Calculated properties

1. Ca5Y3Mn3Ti5O24 (space group P1): r2SCAN+U shifted to the HSE06 gap refractive index (589 nm, 11° from c) 2.44, refractive index at 589 nm for light polarized at 41° to b 2.50, refractive index at 589 nm in a direction 41° from the a axis 3.10
2. Rb2Sr2WO6 (space group C2/m, monoclinic): r2SCAN shifted to the HSE06 gap refractive index n for 589 nm light polarised almost normal to the a–b plane 1.83, refractive index at 589 nm in a direction 7° from the a axis 1.87, b-axis refractive index at 589 nm 1.89